| formula | space group | case | theory | remark | result |
|---|---|---|---|---|---|
| structurally reorganized variant of NH$_{2}$- and NH-bearing amorphous Si$_{3}$N$_{4}$ | - | one impact of a neutral 15 eV Ar atom, incident along the normal, aimed at a point 0.1 Å from the highest Si atom, on a line that passes 0.60 Å from H 0.7 Å above the top and 0.66 Å from N at the top, slab at 0 K, depths below the host's highest atom, negative above it | r2SCAN molecular dynamics | the total energy wasn't well conserved; one trajectory, not a mean; a learned potential made the glass | potential energy gain after 51.3 fs 5.68 eV; potential energy gain after 76 fs 10.28 eV; potential energy gain after 111.7 fs 8.02 eV; potential energy gain after 134.9 fs 6.38 eV; potential energy gain after 170.3 fs 5.75 eV; potential energy gain after 186.9 fs 6.04 eV |
| wet-chemical scission of the hafnium silicate model compound HfF$_{3}$–OSi(OH)$_{3}$ at its Hf–O bond by aqueous H$_{2}$O$_{2}$ along a pathway that conserves the O–O bond | - | explicit solvation by 3 further H2O, 1 mol dm⁻³ etchant, mechanism in which the metal first coordinates the new ligand | PBE0-D3(BJ)/SMD//B3LYP-D4 | this method missed its lab check; includes the metal's uptake of water; the metal may hold too few waters; forms with a further bridge, which can be much lower, were left out | relative Gibbs energy of the post-reaction complex (25 °C, separated reactants as zero) -52.4 kJ/mol |
| the gas-phase reaction SiBr2(CH3)2 → SiBr(CH2)(CH3) + HBr | - | - | transition-state theory on r2SCAN-D4//PBE0-D3(BJ) with Lindemann falloff | the same calculation in ωB97M-V missed its lab check on main-group rates; the saddle lies below the separated products | base-10 logarithm of the reaction rate constant in s⁻¹ at 300 °C in N$_{2}$ at 100 Pa -12.6 |
| dissociation of SiH$_{2}$I$_{2}$ into SiHI$_{2}$ and H in the gas phase | - | - | ωB97M-V//ωB97X-D3(BJ) | not checked against measurements | BDE at 0 K 3.70 eV |
| Al$_{3}$Ti(110) slab with one Sn atom substituted at the Ti site 1.3 Å below its Al-terminated surface | - | Sn shifts off the site during geometry optimization | rev-vdW-DF2 | - | height h of Sn above the top atoms of the bare surface 0.88 angstrom; shift of Sn from its lattice site 2.13 angstrom; shortest Sn–Al distance 2.85 angstrom; AIM atomic charge q_Sn -0.57 e; largest shift in a host atom's position 0.23 angstrom |
| bare Si(111), with adatoms and rest atoms (2×2) | - | Cl atom (bonded to Si of the surface) of reacted HfCl4 (split into Cl3Hf (on Si) and Cl (on Si)), adsorbed at an areal density of 0.65/nm² | r2SCAN ΔSCF on r2SCAN+rVV10 geometries | not checked against measurements; the real surface's full reconstruction is left out; other products may be lower | chemical shift ΔE$_{b}$ of the chlorine 2p3/2 binding energy relative to chlorine bonded to hafnium in HfCl$_{4}$ vapour -2.20 eV; Cl 2p3/2 initial-state shift vs. Hf-bound Cl in HfCl$_{4}$(g) -0.28 eV; Cl 2p3/2 BE shift due to final-state effects, referenced to Cl bound to Hf in HfCl$_{4}$ vapor -1.92 eV |
| gaseous dmae | - | name: 2-dimethylaminoethoxyl radical | ωB97M-V without VV10//ωB97X-D3(BJ) | - | electric dipole moment 2.21 D |
| gas-phase dissociation C2F2⁺ → CF⁺ + CF | - | parent molecule: difluoroacetylene | ωB97M-V//ωB97X-D3(BJ) | not checked against measurements | dissociation energy at 0 K 3.10 eV |
| reaction Co(CO)$_{2}$(NO)(OH$_{2}$)⁺(g) → Co(CO)$_{2}$(OH$_{2}$)(g) + NO⁺(g) | - | - | ωB97M-V//ωB97X-D3(BJ) | not checked against measurements; far from the other functionals; spin-contaminated | dissociation energy at 0 K 4.38 eV |
| corundum (Al$_{2}$O$_{3}$) | - | interstitial Rh atom ($\mathrm{Rh_{i}}$), total spin moment of 0 μB in the +3 charge state and 1 μB in the +2 charge state, with a metastable structure in the +2 charge state | r2SCAN | from an extrapolated curve; such barriers missed their lab check, and real ones can be far lower | classical electron capture barrier at charge +3 from the configuration coordinate diagram 1.42 eV |
| the gas-phase dissociative ionization e⁻ + GeF3Cl → GeF2Cl⁺ + F + 2 e⁻ | - | - | PBE0-D3(BJ)//ωB97X-D3(BJ) | not checked against measurements | reaction threshold energy from thermochemistry at 0 K 14.49 eV |
| amorphous SiO2 with 2.1 OSiMe3 and 2.1 OH per nm² | - | etch step (*O)3Si(OH) + HCl(g) → (*O)2SiCl(OH) + *OH (HCl breaking the Si-O back bond), at the Si that starts bonded to O at 1.61, O at 1.61, O at 1.62 and O at 1.65 Å, whose 1.65 Å bond breaks, 1.45 nm² cell | rev-vdW-DF2//r2SCAN+rVV10 | r2SCAN+rVV10 missed its lab check on barriers; one patch of a glass that a learned potential made; one site of one small amorphous model; the reference surface relaxed to a lower form | activation barrier relative to the adsorbed reactants 1.92 eV; E(TS) − E(separated reactants) 1.62 eV; activation energy of the reverse reaction 0.25 eV; overall activation barrier ΔE‡ (largest uphill difference between any state and a subsequent one) 1.92 eV |
| amorphous InGaZnO$_{4}$ quenched at 270 K/ps | - | O atom (bonded to 1 Ga and 2 Zn; 3.33 Å from the defect) at an O vacancy holding two H (charge +2; as one H on metal and a hydroxyl; the missing O was bonded to 2 In and 2 Ga; nearest metals Ga at 1.8 Å, In at 2.0 Å, Ga at 2.4 Å, In at 2.6 Å and In at 3.7 Å) | HSE06 on r2SCAN geometries | such values missed their lab check; a learned potential made the glass | oxygen-17 quadrupolar coupling C_Q 5.77 MHz |
| H at an interstitial site in amorphous In-Ga-Zn oxide (In:Ga:Zn = 1:3:6 at. ratio) | - | defect charge 0, Zn–H bond of 1.79 Å, H to nearest O 2.39 Å | r2SCAN | a learned potential made the glass | QTAIM charge of H -0.05 e |
| In-Ga-Zn oxide (amorphous, 4:2:3 metal atomic ratio) | - | In atom (neighbours O at 2.12, 2.14, 2.19, 2.20, 2.23 and 2.25 Å; nearest metal Zn at 3.17 Å), quenched sample no. 1, free of defects | r2SCAN ΔSCF | not checked against measurements; a learned potential made the glass | In 3d chemical shift in binding energy, referenced to the average of all In sites in the defect-free film -0.48 eV |
| Ru(0001) without adsorbates | - | recoil ejection of Ru from the surface, kick along the outward normal to the Ru atom, which has 9 Ru-Ru bonds to the surface and is outermost, 0.76 nm² cell at 0 K | r2SCAN | this method missed its lab check on differences between elements' cohesive energies | energy to remove a neutral Ru atom to infinity without relaxation 8.07 eV |
| gaseous HiPr-amd | - | 10 Pa in 100 Pa of N2, HiPr-amd: N,N'-diisopropylacetamidine | unimolecular rate theory on r2SCAN-D4//PBE0-D3(BJ) | the same calculation in ωB97M-V missed its lab check on main-group rates; faster routes may be missing | decadic logarithm of the overall unimolecular decomposition rate by single-step reactions, in s⁻¹, at 100 °C -15.0; decadic logarithm of the overall unimolecular decomposition rate by single-step reactions, in s⁻¹, at 200 °C -9.1; decadic logarithm of the overall unimolecular decomposition rate by single-step reactions, in s⁻¹, at 300 °C -4.8; decadic logarithm of the overall unimolecular decomposition rate by single-step reactions, in s⁻¹, at 400 °C -1.3; T$_{dec}$ (total one-step unimolecular decomposition rate = 0.01 s⁻¹) 375 °C |
| hydroxylated monoclinic ZrO2(-111), with 4.5 bridging OH per nm² | - | reaction O-H* + Mo(NtBu)2(NMe2)2 → O-Mo(NtBu)(NHtBu)(NMe2)2* (Mo(NtBu)2(NMe2)2 = bis(tert-butylimido)bis(dimethylamido)molybdenum), 1.33 nm² cell, gas at 10 Pa | transition-state theory on HSE06-D3(BJ)//r2SCAN+rVV10 | r2SCAN+rVV10 missed its lab check on sticking probabilities; includes a rearrangement of the surface; the product can fall back, so it assumes a further step that takes 1 s; the product is barely a minimum | log10 of net reaction events per site per second at 150 °C, disregarding competing reactions -5.0; log10 of net reaction events per site per second at 250 °C, disregarding competing reactions -4.2; log10 of net reaction events per site per second at 350 °C, disregarding competing reactions -5.5; log10 of net reaction events per site per second at 450 °C, disregarding competing reactions -7.6 |
| gas-phase reaction TiCp2Cl2 + H2 → TiCp2HCl + HCl | - | - | transition-state theory on PBE0-D3(BJ) | not checked against measurements | decadic logarithm of the rate per molecule (s⁻¹) at T = 200 °C with 100 Pa of the co-reactant -9.7; decadic logarithm of the rate per molecule (s⁻¹) at T = 300 °C with 100 Pa of the co-reactant -7.3; decadic logarithm of the rate per molecule (s⁻¹) at T = 400 °C with 100 Pa of the co-reactant -5.7 |
| amorphous Si$_{2}$N$_{2}$O (1.7 NH$_{2}$/nm², 3.4 OH/nm², 3.4 NH/nm²) | - | reaction N-H* + SiH4 → N-SiH3* + H2, 1.18 nm² supercell | rev-vdW-DF2//r2SCAN+rVV10 | r2SCAN+rVV10 missed its lab check on barriers; its edge-sharing tetrahedra may be unusually reactive; one patch of a glass that a learned potential made; the slab has a lower form | activation energy from the adsorbed state 1.45 eV; apparent barrier (transition state vs. separated reactants) 1.20 eV |
| cubic ZrN | Fm$\bar{3}$m, cubic | neutral missing Zr atom ($\mathrm{v_{Zr}}$) | r2SCAN | not checked against measurements | defect formation energy with the Zr chemical potential set to bulk Zr 2.62 eV |
| fluorinated β-Ga$_{2}$O$_{3}$(010) with 11.6 F/nm² | - | ligand transfer F* + BCl3 → Cl* + BFCl2, which hands Cl to a top Ga atom (originally bonded to 3 F and 2 O; already with 2 Cl in place of as many F), 1.37 nm² surface cell | r2SCAN+rVV10 | the ligand ends on another atom; the surface is metastable, as it has a lower form | zero-point vibrational energy correction to the overall reaction energy, separated reactants to separated products 0.02 eV |
| lead-doped tetragonal Hf$_{0.5}$Zr$_{0.5}$O$_{2}$ (space group P42/nmc) with Pb on 9.38% of its cation sites and compensating vacancies on 4.69% of its O sites | - | stress-free, Zr$_{15}$Hf$_{14}$Pb$_{3}$O$_{61}$ SQS supercell, one configuration | PBEsol | not checked against measurements; the tetragonal cell is distorted, and is tetragonal only on average | mean optical dielectric constant 5.48 |
| subsurface interstitial P under the W(110) surface | - | 1.8 P atoms/nm², most stable site 2.15 to 4.3 Å deep | r2SCAN+rVV10 on rescaled rev-vdW-DF2 geometries | the same calculation in rev-vdW-DF2 missed its lab check on pure metals | solution energy of phosphorus with respect to gaseous PH$_{3}$ less 3/2 H$_{2}$ (exothermic negative) 6.09 eV; ΔE relative to on-surface P 8.82 eV |
| cubic BAs | F-43m | interstitial Li, charge +1, no free-carrier scattering | HSE06 (partly with r2SCAN force constants) + T-matrix and Boltzmann transport | the same calculation in r2SCAN missed its lab check on dopants that give free carriers | defect concentration n$_{d}$ that lowers κ$_{L}$ by 10% at room temperature 1.4e+18 per cm³; defect concentration n$_{d}$ that lowers κ$_{L}$ by 50% at room temperature 1.7e+19 per cm³ |
| gas-phase dissociative electron attachment e⁻ + PH(NMe2) → PH + NMe2⁻ | - | - | r2SCAN-D4//ωB97X-D3(BJ) | not checked against measurements | reaction threshold energy from thermochemistry at 0 K 2.34 eV |
| La_Zr–V_O pair at the 180° domain wall lying in the (010) plane of the polar o-phase (Pca2₁) of ZrO$_{2}$ | - | defect complex of charge +1 at (0, 0, 0) and (-0.25, -0.25, -0.25) in the paraelectric parent cell, 3-coordinated O site, one per 54 Å² of wall, tetragonal pattern unreversed, polar layers unshifted, oxygen staying within its cation tetrahedron as the wall advances | HSE06 on r2SCAN+rVV10 geometries | not checked against measurements | energy barrier for moving the defect-free domain wall over the same wall area 0.041 eV |
| unpassivated, adsorbate-free Ge(001) surface, 2×1 | - | reaction BH3(g) → BH2* + H* (dissociative adsorption; BH2 goes to the B atom and H to the Ge atom) at the two atoms of one dimer (bare Ge and bare B), 2.56 nm² surface cell | rev-vdW-DF2//r2SCAN+rVV10 | not checked against measurements | adsorption energy prior to reaction, negative for binding -1.89 eV; energy of reaction, from isolated reactants to product -1.40 eV |
| Br atom transfer from adsorbed MoBr$_{4}$ to the Si-terminated (112) surface of tetragonal MoSi$_{2}$, leaving MoBr$_{3}$* | - | - | harmonic transition-state theory on r2SCAN+rVV10//rev-vdW-DF2 | the same calculation in rev-vdW-DF2 missed its lab check on barriers; it probably has a faster way to split | log10 of the forward rate constant in s⁻¹ at 200 °C 12.2; log10 of the forward rate constant in s⁻¹ at 300 °C 12.2; log10 of the forward rate constant in s⁻¹ at 400 °C 12.3; common logarithm of the rate constant of the back reaction in s⁻¹ per site, at 300 °C and unit coverages -5.8; log₁₀ of the surface reaction probability per collision from the gas phase at 300 °C 0.0 |
| non-crystalline ZrSiO$_{4}$ | - | reaction Zr-O + H2O → Zr-OH + H-O of one molecule with one Zr-O bond, one bond chosen for a low-lying TS, d(Zr–O) = 2.07 Å, ∠Zr–O–Zr = 99° and 155° from this bond, 5 O on the attacked Zr, 3 Zr on the leaving O | r2SCAN+rVV10 | barely checked against measurements; a learned potential made the glass; other bonds change too; probably about 0.2 eV too low, to judge by coupled cluster on molecules; the search is unsure in glasses with a metal; the attacked bond doesn't fully break | energy of the transition state with respect to the separated reactants (free molecule and glass) -0.98 eV; E$_{TS}$ − E(lowest state of the molecule beside the bond) 0.43 eV |
| wurtzite AlN | P63mc | C on N's site, charge +1, spin 1, about C1 symmetry, nucleus: Al with 3 N at 1.84 to 1.87 Å and 1 C at 2.06 Å, 2.06 Å from the atom with the most spin | PBEsol on HSE06 geometries | the isotropic part lacks core polarization | a$_{iso}$(²⁷Al) -2.28 MHz; axial hyperfine coupling constant b of ²⁷Al with A∥ = a + 2b 6.22 MHz |
| EI fragmentation of gaseous Co(SiCl$_{3}$) to Co⁺ (Co(SiCl$_{3}$) + e⁻ → Co⁺ + SiCl$_{3}$ + 2e⁻) | - | - | B2GP-PLYP-D3(BJ)//ωB97X-D3(BJ) | not checked against measurements | reaction threshold energy from thermochemistry at 0 K 10.11 eV |